Calculated properties

[r²SCAN, against HSE06's band edges] Sc2S3 (#70), cobalt substitutional on scandium (CoSc): defect's donor level, below the conduction-band bottom = 1.91 eV, defect's acceptor level, above the valence-band top = 1.18 eV, defect's deepest level, from the nearer band edge = 0.82 eV
[a hydrogen-like model (on r²SCAN's band mass)] Y4C7 (#14), calcium interstitial (Ca_i) (remark: a hydrogen-like estimate): defect's donor level, below the conduction-band bottom = 0.00 eV, defect's deepest level, from the nearer band edge = 0.01 eV
[r²SCAN+rVV10, against HSE06's band edges] ordered Sb2Se1.5S1.5 (#26), vanadium substitutional on antimony: defect's donor level, below the conduction-band bottom = 0.79 eV, defect's acceptor level, above the valence-band top = 0.94 eV, defect's deepest level, from the nearer band edge = 0.70 eV, peak of the defect's emission = 0.37 eV, defect's classical barrier to capture = 0.08 eV
[r²SCAN+rVV10, against HSE06's band edges] SrBi2O4 (#12), nickel substitutional on bismuth (NiBi): defect's donor level, below the conduction-band bottom = 2.96 eV, defect's acceptor level, above the valence-band top = 2.05 eV, defect's deepest level, from the nearer band edge = 1.68 eV, peak of the defect's emission = 1.11 eV, defect's classical barrier to capture = 0.33 eV
[a hydrogen-like model (on r²SCAN's band mass)] MgGa2GeN4 (#121), silver interstitial (Ag_i) (remark: a hydrogen-like estimate): defect's donor level, below the conduction-band bottom = 0.03 eV
[r²SCAN+rVV10, against HSE06's band edges] Ag2HgGeTeS3 (#8), nickel interstitial (Ni_i): defect's donor level, below the conduction-band bottom = 0.30 eV, defect's deepest level, from the nearer band edge = 0.30 eV
[r²SCAN, against HSE06's band edges] Mg2GeS4 (Pnma), Co on Ge's site: defect's donor level, below the conduction-band bottom = 2.74 eV, defect's acceptor level, above the valence-band top = 1.30 eV, defect's deepest level, from the nearer band edge = 1.30 eV
[r²SCAN, against HSE06's band edges] Ba3La4O9 (#146), calcium substitutional on lanthanum (CaLa): defect's donor level, below the conduction-band bottom = 3.64 eV, defect's deepest level, from the nearer band edge = 0.73 eV, defect's acceptor level, above the valence-band top = 0.73 eV, defect's classical barrier to capture = 0.58 eV, peak energy of the acceptor's emission = 1.99 eV
[a hydrogen-like model (on r²SCAN's band mass)] Mg3BN3 (#194), silver interstitial (Ag_i) (remark: a hydrogen-like estimate): defect's donor level, below the conduction-band bottom = 0.07 eV, defect's deepest level, from the nearer band edge = 0.07 eV
[r²SCAN, against HSE06's band edges] Al2HfO5 (#63), copper substitutional on aluminum (CuAl): defect's donor level, below the conduction-band bottom = 5.33 eV, defect's acceptor level, above the valence-band top = 2.02 eV, defect's deepest level, from the nearer band edge = 2.81 eV
[r²SCAN, against HSE06's band edges] Cu2CdGeSeS3 (#8), beryllium interstitial (Be_i): defect's donor level, below the conduction-band bottom = 0.28 eV, defect's deepest level, from the nearer band edge = 0.28 eV
[r²SCAN, against HSE06's band edges] Cu2SiTe2Se (#36), cobalt interstitial (Co_i): defect's donor level, below the conduction-band bottom = 0.58 eV, defect's acceptor level, above the valence-band top = 0.92 eV, defect's deepest level, from the nearer band edge = 0.43 eV